Computed values

## Tl2Mg5Te8 (I-4m2)
r2SCAN+rVV10 results
V/N: 34.7 Å³/atom